According to binary-encounter-Bethe (BEB) theory on Hartree-Fock orbitals with an ωB97M-V threshold, gaseous Zr(NMe2)3(O2CH) (name: tris(dimethylamido)(formato)zirconium) (remark: not checked against measurements) has a 8 eV total electron ionisation (EI) cross-section of 0.0488 Å², a 10 eV total electron ionisation (EI) cross-section of 0.643 Å², a 12 eV total electron ionisation (EI) cross-section of 1.60 Å², a 15 eV total electron ionisation (EI) cross-section of 3.95 Å², a 20 eV total electron ionisation (EI) cross-section of 10.1 Å² and a 30 eV total electron ionisation (EI) cross-section of 20.0 Å².